r2SCAN meta-GGA run on CuZn2GaSe4 [I-4] finished: volume = 22.2 A^3/atom
r2SCAN+rVV10 run on Y3Pd2Au3 [P-62m] finished: net magnetic moment μ = 0.00 Bohr magnetons per atom
r2SCAN+rVV10 run on Hf2Zn [I4/mmm] finished: shear modulus = 67 GPa, elastic modulus = 170 GPa
HSE06 hybrid DFT run on Ba5OS4 [I4] finished: calculated min. direct gap = 3.32 eV, ρ = 4.48 g/cm³, ΔE vs. competing phases = 57 meV per atom
DFT (PBEsol) run on Zr6PdZn [Pm-3] finished: shear modulus = 33 GPa, elastic modulus = 90 GPa
r2SCAN, from the optical spectrum run on Sn4SbTe3 [I4/mmm] finished: plasma frequency ωp of the free electrons = 4.02 eV
r2SCAN+U run on Mg5ZnO6 [C2/m] finished: E_form = -2.81 eV per atom
r2SCAN+U run on Mg2Mo3O8 [P63mc] finished: net magnetic moment μ = 0.00 Bohr magnetons per atom
r2SCAN+rVV10 run on InSbSe [Pnma], (001) facet finished: surface formation energy = 0.17 J/m2
r2SCAN+U run on NiV2O6 [P42/mnm] finished: ρ = 4.84 g/cm³, ΔE vs. competing phases = 95 meV per atom
r2SCAN meta-GGA run on Sr2CaSi2N2 [P21/m] finished: ρ = 3.42 g/cm³, ΔE vs. competing phases = 102 meV per atom, cohesive energy Ec = 4.44 eV per atom, DOS at the Fermi level = 0.15 per eV per atom
r2SCAN meta-GGA run on SrBiO3 [P21/c] finished: ρ = 7.38 g/cm³, ΔE vs. competing phases = -4 meV per atom, cohesive energy Ec = 4.49 eV per atom
HSE06 hybrid DFT run on Bi3InTa4O16 [P2] finished: calculated energy gap = 4.15 eV
r2SCAN meta-GGA run on Tm5Ni2Pd [I4/mcm] finished: ρ = 10.22 g/cm³, ΔE vs. competing phases = 13 meV per atom, DOS at the Fermi level = 0.89 per eV per atom
r2SCAN+rVV10, from the Fermi surface run on NiAs-type RhTe finished: mean intraband plasma frequency = 5.65 eV
r2SCAN meta-GGA run on zinc-blende InSb [F-43m], (311) facet finished: surface formation energy = 0.53 J/m2